Calculated properties

- half-Heusler HoNiSb: vdW-DF-cx cell length a 6.255 Å [expt.: a = 6.262 Å (MgAgAs type (half-Heusler))]